{"formula": "BaSr2MgAg2", "sg": "I4mm", "xc": "hybrid DFT (HSE06)", "volume [Å^3/atom]": 35}
{"formula": "CaLaAuGa", "sg": "F-43m, cubic", "xc": "vdW-DF-C09", "lowest optical phonon frequency at Γ (imaginary shown as negative) [cm^-1]": 74.11}
{"formula": "Al4BNAs4", "sg": "R3m, rhombohedral", "xc": "PET-OMat-S (machine-learned potential)", "volume [Å^3/atom]": 19}
{"formula": "KNaMgSiS4", "sg": "I222, orthorhombic", "xc": "DFT-PBEsol", "volume [Å^3/atom]": 21}
{"formula": "BeZnS2", "sg": "P-4m2", "xc": "DFT (r2SCAN)", "conduction-band effective mass [m₀]": 0.41}
{"formula": "Sc5Nb2O12", "sg": "C2/m", "case": "-1.5% biaxial strain in the (100) plane, other dimensions held", "xc": "DFT (r2SCAN)", "mean distance to the closest neighbouring atom [Å]": 2.032, "minimum first-shell coordination distance d_min of Sc [Å]": 2.030, "longest Sc–neighbour distance in the first coordination sphere [Å]": 2.358}
{"formula": "BaSr3Mg2Sb4", "sg": "Cm", "xc": "GW (G0W0@r²SCAN)", "calculated direct band gap [eV]": 1.961}
{"formula": "Au2Al", "sg": "Fm-3m, cubic", "xc": "HISS", "average DOS within approximately ±0.2 eV of the Fermi level [states/eV per atom]": 0.282, "mean Fermi velocity ⟨v_F⟩ [10⁵ m/s]": 15.69}
{"formula": "CaRuSn", "sg": "P4/nmm, tetragonal", "xc": "hybrid DFT (HSE06)", "formation energy per atom [eV per atom]": -0.5}
{"formula": "Rb2AuCuSe2", "sg": "C2/m", "xc": "r²SCAN+D3(BJ)", "mean high-frequency relative permittivity": 4.435, "directionally averaged long-wavelength refractive index": 2.106}
{"formula": "Cd2Hg2SeS2Te", "sg": "Pm", "xc": "Stillinger-Weber (force field)", "volume [Å^3/atom]": 28}
{"formula": "Cs3PS3", "sg": "R3m, rhombohedral", "case": "uniaxial strain ε = -0.75% along [1-100]", "xc": "DFT (r2SCAN)", "total energy per atom referenced to zero strain [meV/atom]": 0.089, "applied uniaxial stress (σ > 0 for tension) [GPa]": -0.115}
{"formula": "CaMg2PAs", "sg": "P3m1, trigonal", "xc": "PET-MAD-S 1.6 (machine-learned potential)", "lowest optical phonon frequency at Γ (imaginary shown as negative) [cm^-1]": 139.7}
{"formula": "Mg2Al2S3Te2", "sg": "P-3m1, trigonal", "case": "at p = 3 GPa", "xc": "HSE06+D3", "cell parameter a [Å]": 3.860, "cell length c [Å]": 15.53, "volumetric mass density [g/cm³]": 3.762, "mean distance to the closest neighbouring atom [Å]": 2.391, "minimum first-shell coordination distance d_min of Te [Å]": 2.588, "longest Te–neighbour distance in the first coordination sphere [Å]": 2.588}
{"formula": "Ca2NiAuN", "sg": "P4/mmm, tetragonal", "xc": "DFT-PBEsol", "bulk elastic modulus [GPa]": 86}
{"formula": "Ni2GeSi", "sg": "Pmn21", "xc": "DFT (r2SCAN)", "average DOS within approximately ±0.4 eV of the Fermi level [states/eV per atom]": 0.285}